Calculated properties

Sr2MnZrSe5 (space group Cmc21)
functional: DFT-r2SCAN
avg. spin mag. moment per Mn (own + induced): 4.92 μ_B

monoclinic CoP2O7 (space group P21)
functional: r²SCAN+U
average Co Bader charge: 1.91 e
average P Bader charge: 3.89 e
average O Bader charge: -1.38 e

orthorhombic Cu3Er2CsS5 (space group Cmcm)
functional: r²SCAN shifted to the HSE06 gap
real part of the refractive index for E ∥ a at 589 nm: 2.74
refractive index n along [010] at λ = 589 nm: 2.75
c-axis refractive index at 589 nm: 2.85

rhombohedral Mg3PbBr8 (space group R-3m)
functional: r²SCAN+rVV10 shifted to the HSE06 gap
refractive index at 589 nm (E ⊥ c): 2.02
c-axis refractive index at 589 nm: 1.95

B19 PtV
functional: DFT-r2SCAN
DOS(E_F): 0.48 per eV per atom

RbAgZn2Cl6 (space group C2/c)
functional: r²SCAN+rVV10
average Rb Bader charge: 0.88 e
average Ag Bader charge: 0.61 e
average Zn Bader charge: 1.18 e
average Cl Bader charge: -0.64 e

monoclinic Bi2Y4AsTe (space group P2/m)
functional: r²SCAN+rVV10
shortest Y–As distance: 2.95 Å
shortest Y–Bi distance: 3.05 Å
shortest Y–Te distance: 3.08 Å

orthorhombic BeLaH5 (space group Imm2)
functional: DFT-r2SCAN
average volume of lanthanum atoms by Bader partitioning: 19.2 Å^3
average volume of beryllium atoms by Bader partitioning: 1.9 Å^3
average volume of hydrogen atoms by Bader partitioning: 7.8 Å^3

Ir2HfAl (space group P4/mmm)
functional: DFT-r2SCAN
dip position in the reflection spectrum: 480 nm
dip reflectance: 40 %

cubic RhCuTl2Br6 (space group Fm-3m)
functional: r²SCAN+rVV10
electric field gradient V_zz at Tl: 0.00 ×10²¹ V/m²
electric field gradient V_zz at Cu: 0.00 ×10²¹ V/m²
electric field gradient V_zz at Rh: 0.00 ×10²¹ V/m²
electric field gradient V_zz at Br: 43.5 ×10²¹ V/m²
Br quadrupolar asymmetry parameter η_Q: 0.00
unsigned quadrupole coupling constant (QCC) of Br: 324 MHz

ScNi2Al3 (space group P6/mmm)
functional: DFT-r2SCAN
Im ε_inter at ħω = 0.5 eV: 93
Im ε_inter at ħω = 0.75 eV: 53
Im ε_inter at ħω = 1 eV: 34
Im ε_inter at ħω = 1.25 eV: 20
Im ε_inter at ħω = 1.5 eV: 13
Im ε_inter at ħω = 2 eV: 13

tetragonal Ti3Se (space group I-4)
functional: DFT-r2SCAN
DOS(E_F): 0.77 per eV per atom

Li2PbThSe4 (space group P2/m)
functional: r²SCAN+rVV10
Se 4p electron count per atom (filled states): 4.7
occupied Se 4p band center relative to the valence band maximum: -2.26 eV

monoclinic CoZnCs6O5 (space group Cm)
functional: r²SCAN+U+rVV10
electron effective mass at 9° from [10−1]: 0.51 m₀
effective mass of electrons in the plane perpendicular to that direction: 0.40 m₀

cubic GaPtNiTi (space group F-43m)
functional: DFT-r2SCAN
Ti 3d electron count per atom (filled states): 2.8
barycentre of the filled part of the Ti 3d band referenced to the Fermi energy: -2.83 eV
Ni 3d electron count per atom (filled states): 8.9
barycentre of the filled part of the Ni 3d band referenced to the Fermi energy: -1.93 eV
Pt 5d electron count per atom (filled states): 8.9
barycentre of the filled part of the Pt 5d band referenced to the Fermi energy: -4.55 eV

CaSn3S4 (space group Cmmm), 119Sn Mössbauer spectrum
functional: DFT-r2SCAN
average isomer shift relative to CaSnO3 or SnO2: 3.93 mm/s

monoclinic InAg6MgBa2 (space group C2/m)
functional: DFT-r2SCAN
spectral reflectance R(λ) at 450 nm: 64 %
spectral reflectance R(λ) at 550 nm: 71 %
spectral reflectance R(λ) at 633 nm: 71 %
spectral reflectance R(λ) at 650 nm: 70 %

BiMnSe2I (space group C2/m)
functional: r²SCAN+rVV10
electron effective mass m_n* (density of states): 1.0 m₀
CB effective density of states at 300 K: 2.5e+19 cm⁻³
energy offset of the next same-spin conduction band: 0.22 eV
effective hole mass: 0.92 m₀
density of states effective mass of holes: 2.3 m₀
effective DOS N_v (T = 300 K): 8.6e+19 cm⁻³

Ba2SrCa (space group Pmmm)
functional: DFT-r2SCAN
J_s: 0.010 T
spin polarization at E_F: -4 %

tetragonal Bi2SnLa4Te (space group I-4m2)
functional: DFT-HSE06
calculated band gap including spin-orbit coupling: 0.00 eV

orthorhombic CrFeCa2O5 (space group Pnma)
functional: r²SCAN+U
Fe 3d electron count per atom (filled states): 5.8
occupied Fe 3d band center relative to the valence band maximum: -6.26 eV
Cr 3d electron count per atom (filled states): 4.1
occupied Cr 3d band center relative to the valence band maximum: -2.54 eV
O 2p electron count per atom (filled states): 5.2
occupied O 2p band center relative to the valence band maximum: -3.42 eV

monoclinic Zn2ScLa6 (space group C2/m)
functional: DFT-r2SCAN
stiffness coefficient c44: 16.4 GPa
stiffness coefficient c55: 10.6 GPa
stiffness coefficient c66: 23.1 GPa
stiffness coefficient c15: -3.9 GPa
stiffness coefficient c25: 2.5 GPa
stiffness coefficient c35: 0.7 GPa

monoclinic ordered FeAs0.5P1.5 (space group Pm)
functional: r²SCAN + SOC
spin splitting of the valence band: 28 meV
SOC-induced conduction-band spin splitting: 4 meV

triclinic V2ZrMgO6 (space group P1)
functional: r²SCAN+U
stiffness coefficient c44: 91.0 GPa
stiffness coefficient c55: 84.6 GPa
stiffness coefficient c66: 87.6 GPa
stiffness coefficient c14: 2.0 GPa
stiffness coefficient c15: 1.2 GPa
stiffness coefficient c16: -12.8 GPa

trigonal V2PtSrO8 (space group P-3m1)
functional: DFT-r2SCAN
average Sr Bader charge: 1.71 e
average Pt Bader charge: 1.87 e
average V Bader charge: 2.26 e
average O Bader charge: -1.01 e

monoclinic BiLa4Te2S (space group P2/m)
functional: r²SCAN+rVV10
average volume of lanthanum atoms by Bader partitioning: 24.6 Å^3
average volume of bismuth atoms by Bader partitioning: 43.6 Å^3
average volume of tellurium atoms by Bader partitioning: 43.0 Å^3
average volume of sulfur atoms by Bader partitioning: 30.7 Å^3

tetragonal In3ScY2 (space group P4/mmm)
functional: DFT-r2SCAN
elastic shear modulus: 25.6 GPa
E: 67.8 GPa
Poisson's ratio ν: 0.32
ρ_calc: 6.26 g/cm³
bulk modulus B: 63.9 GPa
universal anisotropy index A^U: 5.4

Ti4HgGaN2 (space group P-6m2)
functional: DFT-r2SCAN
DOS(E_F): 0.45 per eV per atom

K3LaAc2S6 (space group C2/m)
functional: r²SCAN+rVV10 shifted to the HSE06 gap
static index of refraction (electronic only): 2.09
optical dielectric constant: 4.38
589 nm refractive index: 2.18
long-wavelength birefringence: 0.102
refractive-index anisotropy at 589 nm: 0.124
Abbe number V_d: 16

CsScF4 (space group Cmcm)
functional: DFT-r2SCAN
effective mass of electrons along the crystallographic a axis: 1.3 m₀
electron effective mass along c: 1.4 m₀

monoclinic AgHfB2O6 (space group C2/c)
functional: DFT-r2SCAN
net magnetization: 0.00 μ_B/atom

rhombohedral Ni3Gd (space group R-3m)
functional: DFT-r2SCAN
K_0: 139 GPa